compound & symmetry & functional & volume [Å³/atom] \\
\hline
orthorhombic GeInLiO$_4$ & #62 & r²SCAN & 12 \\
CrMnNi2 & I4/mmm & r²SCAN & 12 \\
hexagonal GaMoTi$_6$ & #187 & r²SCAN & 17 \\
orthorhombic MnN$_4$SrZr$_2$ & #63 & r²SCAN & 13 \\
HfPt2Cu & Pmmn & r²SCAN & 15 \\
Gd3Si6N11 & P4bm & r²SCAN & 12 \\
monoclinic Ga$_2$Ir$_4$La$_3$ & #12 & r²SCAN & 22 \\
AgSb2TeS3 & R-3m & r2SCAN+rVV10 & 26 \\
trigonal FeHgO$_6$Pu & #163 & r2SCAN+U & 13 \\
Ca2Zn3Al5 & P-4m2 & r²SCAN & 20 \\
Np2Ti2O5S2 & I4/mmm & r²SCAN & 16 \\
orthorhombic La$_2$Si$_6$Zn$_3$ & #63 & r²SCAN & 19 \\
orthorhombic Ni$_3$Se$_2$Te$_2$V & #35 & r²SCAN & 22 \\
Ba3PdAu3 & Imm2 & r²SCAN & 31 \\
triclinic Li$_6$O$_7$Ru$_2$ & #2 & r²SCAN & 9 \\
CaScTiIr2 & I-4m2 & r²SCAN & 20 \\